First-principles data

Within RPBE on rescaled r²SCAN geometries, an unsupported (101) film with a thickness of 1.22 nm, made of zirconium trialuminide (space group I4/mmm) (D0_23 structure, 25-layer slab, both surfaces Al-terminated, cut plane 0.49 Å above the next Al layer) (remark: not checked against measurements) is found to have an energy per atom relative to the bulk crystal at 0 K (excess atoms referenced to Al metal) of 0.298 eV atom⁻¹ and an excess energy per unit nominal surface area at 0 K with metallic aluminum as the reference for surplus atoms of 1.65 J m⁻². An unsupported (112) film with a thickness of 2.97 nm, made of titanium trialuminide (space group I4/mmm) (Al3Ti-type (D0₂₂), slab of 13 atomic layers) was studied in RPBE on rescaled r²SCAN geometries (remark: not checked against measurements), where its energy per atom relative to the bulk crystal at 0 K equals 0.093 eV atom⁻¹ and its excess energy per unit nominal surface area at 0 K equals 1.38 J m⁻². A free-standing 0.5 nm thick (0001) film of Cu2Al3 (space group P-3m1) (5 atomic layers, both faces Al-terminated and cut 0.95 Å above the next Cu layer) was studied in PBEsol on rescaled r²SCAN geometries (remark: not checked against measurements), where its energy per atom relative to the bulk crystal at 0 K equals 0.472 eV atom⁻¹ and its excess energy per unit nominal surface area at 0 K equals 1.30 J m⁻². Within DFT (r2SCAN), an unsupported Ø 1.47 nm nanowire with [100] axial orientation, made of OsAl (space group Pm$\bar{3}$m) (38 atoms per unit cell, composition Al$_{19}$Os$_{19}$) (remark: not checked against measurements; magnetic here, unlike the bulk, perhaps spuriously) is found to have an energy per atom relative to the bulk crystal at 0 K of 0.654 eV atom⁻¹ and an excess energy per unit nominal surface area at 0 K of 2.87 J m⁻². Within PBEsol on rescaled r²SCAN geometries, a free-standing 0.94 nm diameter [111] nanowire of OsSi (space group Pm-3m) (28 atoms per repeat, as Os14Si14) (remark: not checked against measurements) is found to have an energy per atom relative to the bulk crystal at 0 K of 0.858 eV atom⁻¹ and an excess energy per unit nominal surface area at 0 K of 2.55 J m⁻². Within DFT (r2SCAN), a free-standing 2.39 nm thick (110) film of ScAl (space group Pm-3m) (10 atomic layers) (remark: not checked against measurements) is found to have an energy per atom relative to the bulk crystal at 0 K of 0.137 eV atom⁻¹ and an excess energy per unit nominal surface area at 0 K of 1.36 J m⁻². Within DFT (r2SCAN), an unsupported Ø 0.61 nm nanowire with [0001] axial orientation, made of vanadium disilicide (space group P6$_{2}$22) (15 atoms per unit cell, composition V$_{5}$Si$_{10}$) (remark: not checked against measurements; partly reconstructed from the ideal cut; magnetic here, unlike the bulk, perhaps spuriously) is found to have an energy per atom relative to the bulk crystal at 0 K of 0.981 eV atom⁻¹ and an excess energy per unit nominal surface area at 0 K of 1.93 J m⁻². A free-standing 0.76 nm diameter [2-1-10] nanowire of Pd2Al3 (space group P-3m1) (12 atoms per repeat, as Al7Pd5) was studied in PBEsol on rescaled r²SCAN geometries (remark: not checked against measurements; partly reconstructed from the ideal cut), where its energy per atom relative to the bulk crystal at 0 K (excess atoms referenced to Pd metal) equals 0.969 eV atom⁻¹ and its excess energy per unit nominal surface area at 0 K with metallic palladium as the reference for surplus atoms equals 1.86 J m⁻². Within RPBE on rescaled r²SCAN geometries, an unsupported (110) film with a thickness of 1.74 nm, made of tantalum monocarbide (space group Fm$\bar{3}$m) (11-atomic-layer-thick film) (remark: not checked against measurements) is found to have an energy per atom relative to the bulk crystal at 0 K of 0.242 eV atom⁻¹ and an excess energy per unit nominal surface area at 0 K of 2.98 J m⁻². Within PBEsol on rescaled r²SCAN geometries, an unsupported Ø 0.41 nm nanowire with [001] axial orientation, made of hafnium disilicide (space group Cmcm) (3 atoms per unit cell, composition HfSi$_{2}$) (remark: not checked against measurements) is found to have an energy per atom relative to the bulk crystal at 0 K of 2.406 eV atom⁻¹ and an excess energy per unit nominal surface area at 0 K of 2.48 J m⁻². Within RPBE on rescaled r²SCAN geometries, a free-standing 5.08 nm thick (110) film of IrAl (space group Pm-3m) (24 atomic layers) (remark: not checked against measurements) is found to have an energy per atom relative to the bulk crystal at 0 K of 0.054 eV atom⁻¹ and an excess energy per unit nominal surface area at 0 K of 1.60 J m⁻². An unsupported (001) film with a thickness of 1.78 nm, made of titanium disilicide (space group Cmcm) (10-atomic-layer-thick film) was studied in RPBE on rescaled r²SCAN geometries (remark: not checked against measurements), where its energy per atom relative to the bulk crystal at 0 K equals 0.141 eV atom⁻¹ and its excess energy per unit nominal surface area at 0 K equals 1.39 J m⁻². An unsupported (11$\bar{2}$0) film with a thickness of 0.2 nm, made of Ni$_{2}$Al$_{3}$ (space group P$\bar{3}$m1) (1-atom-thick layer) was studied in RPBE on rescaled r²SCAN geometries (remark: not checked against measurements), where its energy per atom relative to the bulk crystal at 0 K equals 1.254 eV atom⁻¹ and its excess energy per unit nominal surface area at 0 K equals 1.44 J m⁻². Within DFT (r2SCAN), an unsupported Ø 0.77 nm nanowire with [110] axial orientation, made of Os$_{2}$Al$_{3}$ (space group I4/mmm) (15 atoms per unit cell, composition Al$_{9}$Os$_{6}$) (remark: not checked against measurements; magnetic here, unlike the bulk, perhaps spuriously) is found to have an energy per atom relative to the bulk crystal at 0 K of 1.099 eV atom⁻¹ and an excess energy per unit nominal surface area at 0 K of 2.48 J m⁻². Within DFT (r2SCAN), an unsupported (100) film with a thickness of 1.18 nm, made of Mo$_{3}$Al (space group Pm$\bar{3}$n) (9 atomic planes, Al/Mo termination top and bottom) (remark: not checked against measurements) is found to have an energy per atom relative to the bulk crystal at 0 K (excess atoms referenced to Al metal) of 0.440 eV atom⁻¹ and an excess energy per unit nominal surface area at 0 K with metallic aluminum as the reference for surplus atoms of 2.73 J m⁻². Within PBEsol on rescaled r²SCAN geometries, an unsupported Ø 0.84 nm nanowire with [110] axial orientation, made of ditantalum silicide (space group I4/mcm) (30 atoms per unit cell, composition Ta$_{20}$Si$_{10}$) (remark: not checked against measurements; partly reconstructed from the ideal cut) is found to have an energy per atom relative to the bulk crystal at 0 K of 1.417 eV atom⁻¹ and an excess energy per unit nominal surface area at 0 K of 2.99 J m⁻².